DFT results

crystal  symmetry  case  theory  dissociation barrier of adsorbed NH₃ (RPBE) [eV]  Ea(NH₃(g) dissociative adsorption, RPBE) [eV]  DFT-RPBE energy of side-by-side NH₃ dissociation products [eV]  ETS for NH₃ dissociation in RPBE [eV]  RPBE molecular adsorption energy of NH₃ [eV]
TmZrSb  I4/mmm  (001) surface  RPBE  1.20  0.54  -0.64  0.54  -0.66